Simulation summary

| Compound | System | Functional | Remark | Result |
|---|---|---|---|---|
| a-Hf₂₁.₆Sr₁₇.₆O₆₀.₈ | - | r2SCAN with HSE06's shift | a learned potential made the glass | calculated Tauc band gap 5.368 eV; index of refraction at 633 nm 1.920 |
| a-Si₂₅.₇Al₆.₃Mg₅.₅Ca₄.₆O₃₁.₈N₂₆.₁ | - | r2SCAN+rVV10 | a learned potential made the glass | constant-volume specific heat (harmonic approximation, 100 K) 0.234 J/g·K; constant-volume specific heat (harmonic approximation, 150 K) 0.393 J/g·K; constant-volume specific heat (harmonic approximation, 200 K) 0.530 J/g·K; constant-volume specific heat (harmonic approximation, 250 K) 0.644 J/g·K; constant-volume specific heat (harmonic approximation, 300 K) 0.738 J/g·K; constant-volume specific heat (harmonic approximation, 400 K) 0.875 J/g·K |
| amorphous Si41H32C27 at 2.045 g/cm³ | - | r2SCAN+rVV10 | a learned potential made the glass; the alloy has partly unmixed; this method failed its lab check; its conductivities tend to be low | thermal conductivity (Allen-Feldman, 600 K) 0.777 W m-1 K-1 |
| amorphous tin aluminum gallium indium oxide (Al/(Sn+Al+Ga+In) = 0.27, Ga/(Sn+Al+Ga+In) = 0.1, In/(Sn+Al+Ga+In) = 0.09) | - | r2SCAN+rVV10 | a learned potential made the glass | density 5.847 g/cm^3; Young's modulus 136.254 GPa; mean cationic coordination number ⟨CN⟩ 5.451; average bond distance 2.005 Å; energy of formation -2.134 eV atom⁻¹ |
| a-Al₂₀La₂₀O₆₀ | - | r2SCAN+rVV10 | a learned potential made the glass | density 5.029 g/cm^3; Young's modulus 100.576 GPa; mean cationic coordination number ⟨CN⟩ 5.625; average bond distance 2.226 Å; energy of formation -3.502 eV atom⁻¹ |
| amorphous Hf2Si2O5N2 | O on N's site, mean over sites, Fermi level at the valence band's top, against O2 molecules and N2 molecules | HSE | this method failed its lab check in oxides; a learned potential made the glass; the carrier often lies away from the defect | defect formation enthalpy in charge state 0 -1.50 eV |
| a-Ga₂₄.₈In₁₅.₂O₆₀ | - | r2SCAN+rVV10 | a learned potential made the glass | constant-volume specific heat (harmonic approximation, 500 K) 0.503 J/g·K; constant-volume specific heat (harmonic approximation, 600 K) 0.519 J/g·K |
| a-Al₂₄Hf₁₈.₁O₂₈.₉N₂₈.₉ | - | r2SCAN+rVV10 | a learned potential made the glass; this method failed its lab check; its conductivities tend to be low | thermal conductivity (Allen-Feldman, 100 K) 0.341 W m-1 K-1; thermal conductivity (Allen-Feldman, 150 K) 0.507 W m-1 K-1; thermal conductivity (Allen-Feldman, 200 K) 0.642 W m-1 K-1; thermal conductivity (Allen-Feldman, 250 K) 0.746 W m-1 K-1; thermal conductivity (Allen-Feldman, 400 K) 0.926 W m-1 K-1; thermal conductivity (Allen-Feldman, 500 K) 0.986 W m-1 K-1 |
| a-SiC₀.₅₄₅N₀.₇₂₇ (mass density 2.489 g cm⁻³) | - | r2SCAN+rVV10 | a learned potential made the glass | high-frequency dielectric constant 5.89; static dielectric constant ε_0 10.1 |
| amorphous B52C38N10 at 2.964 g/cm³ | - | r2SCAN+rVV10 | a learned potential made the glass | Young's modulus 515.112 GPa; mean number of nearest neighbours 4.347; average bond distance 1.615 Å; energy of formation 0.157 eV atom⁻¹; pressure (p) 19.343 GPa |
| a-Hf₂₀.₃La₁₅.₈Si₄.₅O₃₁.₅N₂₇.₉ | - | r2SCAN+rVV10 | a learned potential made the glass | high-frequency dielectric constant 5.31; static dielectric constant ε_0 24.3 |
| amorphous La90Al10 oxide | - | r2SCAN+rVV10 | a learned potential made the glass; this method failed its lab check; its conductivities tend to be low | thermal conductivity (Allen-Feldman, 600 K) 0.776 W m-1 K-1 |